DFT results

Crystal  System  Theory  Remark  Energy of the +2/+1 charge transition level above the valence-band maximum of silicon [eV]
Si vacancy defect near the (111) Si/SiO2 interface  4.7 Å deep on the Si side of interface 2, 4 Si bonds at the site  r²SCAN  one site in one model; one charge is only metastable; a nearby site is lower; a lower state of another sort isn't counted; includes a wider rearrangement of the stack; its rebonding leaves an atom further out short of a bond; not converged with the cell's size; the same calculation in HSE06 missed its lab check  -0.53